Calculated properties

amorphous InGaZnO4 (cooled at 3 K/ps), Ga atom (bonded to 5 O; to 6 O without the defect; 2.21 Å from the defect) at an O vacancy holding one H (charge +1; as H on metal; the missing O was bonded to 2 In, 1 Ga and 1 Zn; nearest metals In at 2.1 Å, Zn at 2.2 Å, Ga at 2.2 Å, In at 2.8 Å and Ga at 3.3 Å) by LAK on r2SCAN geometries (remark: such values missed their lab check; a learned potential made the glass; includes a lasting rearrangement of the glass) => NQCC C_Q for Ga-71 -13.7 MHz
BCl3 adsorbed on amorphous SiO2 with 4.1 Si-CH3 per nm², coverage 0.69 per nm², intact by r2SCAN+rVV10 (remark: one small patch, and a learned potential made the glass; at best metastable, as a reacted form is lower in r2SCAN+rVV10) => minimum nonbonded Cl(ads)···O(surf) distance 3.16 angstrom, largest change in d(B–Cl) from the free to the adsorbed molecule 0.009 angstrom